Computed values

compound & symmetry & functional & result & experiment \\
\hline
LaLuO3 & Pnma & GGA-PBEsol & a-axis lattice constant 5.974 angstrom; unit cell dimension b 8.315 angstrom; unit cell dimension c 5.778 angstrom; calculated density 8.374 g/cm³; mean distance to the closest neighbouring atom 2.226 angstrom; shortest Lu–neighbor distance in the first coordination shell 2.188 angstrom & - \\
α-Cr & - & GGA-PBEsol & incompressibility 284 GPa & bulk modulus 162 GPa (bcc, polycrystal) \\